Computed values

Within DFT-LDA, PtMo3Te8 (space group Pmm2) is found to have an electronic DOS in a window of about ±0.4 eV centered on the Fermi energy of 0.391 states/eV per atom.
Within r2SCAN+SOC, Ti<sub>12</sub>In<sub>2</sub>TlSn (space group P-6m2, no. 187) (ε = +2.25% along [0001], all other strain components zero) is found to have an electronic DOS in a window of about ±0.4 eV centered on the Fermi energy of 1.082 states/eV per atom.